Simulation summary

crystal	symmetry	system	theory	remark	result
PdPtNi3	Pm	-	HISS	doubtful: the cells may be in different spin or electronic states, so their differences needn't come from the stated change	density of states within about 0.4 eV of the Fermi energy 0.270 states/eV per atom; spin polarization near EF -18.82 %; largest atomic spin magnetic moment 1.382 Bohr magnetons
ordered Cs1.5Li1.5As	R-3m	neutral V_Cs (18-fold site), 32-atom cell	vdW-DF-cx	doubtful	total spin moment ms of the cell 0.082 Bohr magnetons; largest atomic spin magnetic moment 0.009 Bohr magnetons
V8Ni	I4/mmm	-	r²SCAN	-	lowest Γ-point phonon frequency excluding acoustic modes (imaginary reported as negative) 167.7 cm^-1
Sr2Au4Al3Ge	P-4m2	neutral Al-on-Ge antisite, 40-atom cell	HSE	-	density of states within about 0.4 eV of the Fermi energy 0.349 states/eV per atom
Ti2Mo4Si5	C2/c	Al_Si (next to 6 Mo, 3 Si and 1 Ti), 1 in 20	HSE	-	substitution energy E_sub 0.3 eV
beta-Y2Si2O7	C2/m	Li_Si, 1 in 6	GGA-PBEsol	-	total spin moment ms of the cell 3 Bohr magnetons; largest atomic spin magnetic moment 0.554 Bohr magnetons
Ni5GaAs	P4/mmm	Co substituting for As, 1 in 4	r²SCAN	-	lattice parameter a 3.613 Å; c lattice constant 6.371 Å; average nearest-neighbor distance at the 8-coordinate dopant site 2.333 Å; lattice volume change on a per-atom basis -0.154 %
Y3Au2Al	P4/mmm	neutral B_i, 24-atom cell	r²SCAN+SOC	-	density of states within about 0.4 eV of the Fermi energy 0.515 states/eV per atom
In2Te5	C2/m	2D sheet, 2 layers	HSE06+D3	-	cleavage energy Ecl 0.2 J/m^2
La6CoZn2	P-62m	Au_Zn, 1 in 6	r²SCAN	-	density of states within about 0.4 eV of the Fermi energy 1.141 states/eV per atom
Y3AuAl3Ge2	P-62m	(10-10) facet, 18.1 Å film	GGA-PBEsol	-	density of states within about 0.2 eV of the Fermi energy 0.464 states/eV per atom
Hf2Zr2Al3	Cmmm	neutral Al-on-Hf antisite, 28-atom cell, from the pure elements	HSE	doubtful: it includes the strain energy of another functional's geometry	ΔEf 0.6 eV
Sc6ZnTe2	P-62m	(10-10) facet, 20.0 Å film	BEEF-vdW	-	work function φ 3.6 eV
Mo3ReS6Se2	Pmm2	neutral V_Mo (next to 2 S and 4 Se), 24-atom cell, from the pure elements	rev-vdW-DF2	-	ΔEf 5.2 eV
HfCrAuSi2	I-4m2	-	r²SCAN	-	lattice parameter a 3.869 Å; c lattice constant 10.77 Å; ρ 9.967 g cm⁻³; average nearest-neighbor distance ⟨dNN⟩ 2.489 Å; Cr–neighbour distance averaged over the 8 closest atoms 2.612 Å
MnCo3	I4/mmm	(100) surface, 8.6 Å film	HSE	-	calculated energy band gap 0.0 eV
MgPbS2	R-3m	(11-20) facet, 9.7 Å film	r²SCAN	-	ionization potential (IP) 4.5 eV
CaYPS	R3m	-	HISS	-	calculated energy band gap 1.6 eV
Ca4MgSe5	R-3m	neutral Se_i, 40-atom cell, from the pure elements	optB88-vdW	doubtful: it includes the strain energy of another functional's geometry	ΔEf 1.9 eV
In6AlPSb6	P1	Pb_In (site 3 of 3), 1 in 12	r²SCAN	doubtful: the moment doesn't fit the electron count, so bands are partly filled on this k-mesh	total spin moment ms of the cell 0.667 Bohr magnetons; largest atomic spin magnetic moment 0.067 Bohr magnetons
CsKNa2Te2	P-3m1	(10-10) surface, 13.9 Å film	GGA-PBEsol	-	surface energy per unit area 0.5 J/m^2
SrCu12	C2/m	neutral Cu_i, 26-atom cell	GGA-PBEsol	-	density of states within about 0.4 eV of the Fermi energy 0.326 states/eV per atom
U2Ir2In	P4/mbm	-	r²SCAN	-	net magnetization 0.8 Bohr magnetons per atom
Rh3IrGe4	Pm	neutral Rh_Ge (site 4 of 4), 32-atom cell	HSE12s	-	density of states within about 0.4 eV of the Fermi energy 0.350 states/eV per atom
Cd3ZnSe3Te	Pm	In_Zn, 1 in 4	r²SCAN+D3(BJ)+SOC	doubtful: it includes the strain energy of another functional's geometry	substitution energy E_sub 1.3 eV
NiSbTe	P213	-	HSE	-	calculated energy band gap 0.0 eV
Y8CSe3S4	R-3m	-	r²SCAN+SOC	-	density of states within about 0.4 eV of the Fermi energy 0.335 states/eV per atom
Mg4Pd3	R-3	neutral Pd vacancy, 28-atom cell	SOGGA	doubtful	density of states within about 0.4 eV of the Fermi energy 0.389 states/eV per atom
HgInPSe	R3m	(11-20) facet, 6.3 Å film	PET-OMat-S (machine-learned potential)	-	surface energy per unit area 0.4 J/m^2
TeSe2	C2	neutral V_Se, 24-atom cell	DD-RSH-CAM	-	calculated largest energy gap near the Fermi level 0.824 eV; calculated energy separation between the highest filled and lowest empty states 0.824 eV
Ga3Al2P3Sb2	Cm	As_P (site 2 of 2), 1 in 9	GGA-PBEsol	-	substitution energy E_sub 0.2 eV
Zr4S2Se5Te	P3m1	As substituting for S (site 1 of 2), 1 in 6	rVV10	-	density of states within about 0.4 eV of the Fermi energy 0.254 states/eV per atom